Computed values

Calculations on the etch step (*O)SiF3 + HF(g) → *OH + SiF4(g) (HF breaking the last Si-O back bond, with a neighbouring group of the surface as the proton's relay; once the site has reacted with 1 HF) on amorphous SiO2 surface with an OH density of 4.1 nm⁻² (at a site where one Si atom starts bonded to F at 1.56, F at 1.57, F at 1.57, O at 1.59 Å, 1.45 nm² cell) with HSE06-D3(BJ)//r²SCAN+rVV10 (remark: not checked against measurements; a better way to the gas may need less; one patch of a glass that a learned potential made; one site of one small amorphous model; the surface is metastable, as it has a lower form) yield a desorption energy of the gaseous product of 0.36 eV.
With PBE0-D3(BJ), we obtain for gaseous [Al(OiPr)3]2 a dipole moment of 0.02 D, a HOMO energy of -7.31 eV, a computed HOMO-LUMO gap of 7.07 eV, a zero-point energy of 1563.4 kJ/mol, a standard entropy at 298 K of 889 J/(mol K) and a harmonic wavenumber of the strongest infrared band of 1212 cm-1.
With rev-vdW-DF2, we obtain for the surface step Rh(CH2CHCH2)* + H* → Rh* + CH3CHCH2* on the Rh(111) surface (remark: this method puts whole depositions too far uphill) a reaction energy (each species adsorbed separately) of 0.55 eV.
Calculations on monoclinic HfO2, space group P21/c, with Ti substituted on 6.25% of the cation sublattice (clamped to the polar phase's (111) plane at +1% biaxial strain, in its own lowest orientation, one quasi-random Hf30Ti2O64 cell) with r²SCAN+rVV10 (remark: the monoclinic phase is strongly distorted) yield an effective coordination number of Ti of 5.3, a mean bond length of Ti of 1.963 Å, an effective coordination number of Hf of 6.1, a mean bond length of Hf of 2.109 Å, an effective coordination number of O of 3.1 and a mean bond length of O of 2.101 Å.
Calculations on neutral loss of CO on electron ionization of gaseous Ru(C4H6)(CO)3 (products: Ru(C4H6)(CO)2⁺ + CO + 2 e⁻) (ligand: butadiene) with ωB97M-V//ωB97X-D3(BJ) (remark: not checked against measurements; far from the other functionals) yield a thermochemical threshold energy at 0 K of 8.61 eV.
With RPBE on r²SCAN+rVV10 geometries, we obtain for one Sb atom on freestanding graphene with a single C vacancy surrounded by 3 substitutional N atoms in place of its rim atoms (remark: not checked against measurements; assumes that the spin changes freely) a barrier to pass through the sheet from where it lands of 4.40 eV.
With optB88-vdW//rev-vdW-DF2, we obtain for the elementary step BCl2* → BCl* + Cl* on B-covered Ru(0001) with 23.6 preadsorbed B atoms per nm² (1.02 nm² cell) (remark: not checked against measurements; the surface itself rearranges; the layer has a lower arrangement that the search missed; the search may have missed a lower arrangement of the layer) a reaction energy (each species adsorbed separately) of -0.69 eV.
With r²SCAN+rVV10, we obtain for a polar o-phase (Pca21) ZrO2 (110) film with 8 layers of metal ions and vacuum on both sides (polar axis c, at +3% biaxial strain, bare) (remark: not checked against measurements) a surface energy (mean of both faces, relative to the equally strained crystal) of 1.73 J/m², an energy relative to the bulk monoclinic (P21/c) phase without strain of 639.6 meV per cation, an energy of the equally strained crystal that it was cut from relative to the bulk monoclinic (P21/c) phase without strain of 107.5 meV per cation and a magnitude of the difference between its faces' vacuum levels of 0.00 eV.
With PBEsol, we obtain for the band of the umbrella of CH3 bonded to N (mixed with the antisymmetric deformation of CH3 bonded to Si; 2 modes per cell) at the reacting site after the step N-H* + SiMe2(NMe2)2 → N-SiMe2(NMe2)* + HNMe2 on NH2/NH-terminated β-Si3N4(0001) (6.0 NH2 nm⁻², 6.0 NH nm⁻²) (1.5 nm² cell) (remark: not checked against measurements; the product may have lower forms; rough, from few k-points) an infrared intensity (per cell, summed over both in-plane directions) of 3.4 km/mol.
Calculations on Ta_Mo in free-standing monolayer 2H-MoTe2 with r²SCAN+rVV10+SOC (remark: depends on the cell's size; such values missed their lab check) yield a transition level above valence band (+1/0) of -0.22 eV, a transition level below conduction band (+1/0) of 1.25 eV and a transition level relative to the vacuum level (+1/0) of -5.16 eV.
With transition-state theory on r²SCAN+rVV10, we obtain for one F atom on free-standing graphene with a single C vacancy (remark: not checked against measurements; only between two bound sites, not for getting free; rough, by a factor of ten or more; no tunnelling) a log10 of the rate of crossing the barrier through the sheet in s⁻¹ (from where it lands, 25 °C) of -33.4, a log10 of the prefactor for crossing the barrier through the sheet in s⁻¹ (from where it lands, 25 °C) of 12.9, a log10 of the rate of crossing the barrier through the sheet in s⁻¹ (from where it lands, 400 °C) of -7.6 and a log10 of the prefactor for crossing the barrier through the sheet in s⁻¹ (from where it lands, 400 °C) of 12.9.
With rev-vdW-DF2, we obtain for loss of one H atom from adsorbed CH2CHCHC to the surface, forming CHCHCHC* and H*, on Al-terminated RuAl(100) (remark: not checked against measurements) a reaction energy (each species adsorbed separately) of 0.55 eV.
Calculations on the gas-phase reaction Y(NHMe)3 → YH(NHMe)2 + HN=CH2 with r²SCAN-D4//PBE0-D3(BJ) (remark: not checked against measurements; the saddle lies below the separated products) yield an activation enthalpy at 298 K (one step) of 114.9 kJ/mol.
With PBEsol ΔSCF on r²SCAN+rVV10 geometries, we obtain for an F atom (bonded to Mo; 3.0 Å above the adsorbate-free surface's top heavy atom) of intact adsorbed MoF6 on bare NiSi (010) substrate (Pnma axes, b < a, c) (coverage 0.89 per nm²) (remark: not checked against measurements; the thin slab distorts; the surface is metastable, as it has a lower form; partly dissociated, with a bond stretched by over 18%; at best metastable, as a reacted form is lower) a core-level F 1s binding-energy shift (relative to F bonded to Mo in gaseous MoF6, after adding the adsorbate-free surface's work function) of -4.15 eV.
With harmonic transition-state theory on optB88-vdW//rev-vdW-DF2, we obtain for the reaction TaCp(CO)* → Ta(Cp)* + CO* on N-terminated ε-TaN(10-11) (remark: the same calculation in rev-vdW-DF2 missed its lab check on barriers; an earlier saddle may be higher) a log10 of the forward rate constant in s⁻¹ (200 °C) of -0.6, a log10 of the forward rate constant in s⁻¹ (300 °C) of 1.9, a log10 of the forward rate constant in s⁻¹ (400 °C) of 3.6 and a log10 of the backward rate constant in s⁻¹ (300 °C, per site at unit coverages) of 10.8.
With detailed balance with unit sticking on optB88-vdW//rev-vdW-DF2, we obtain for IrF3 on Al/Ir-terminated IrAl(110) (remark: the same calculation in rev-vdW-DF2 missed its lab check on binding energies) a log10 of the desorption rate constant in s⁻¹ (200 °C) of -38.2, a log10 of the desorption rate constant in s⁻¹ (300 °C) of -28.3 and a log10 of the desorption rate constant in s⁻¹ (400 °C) of -21.4.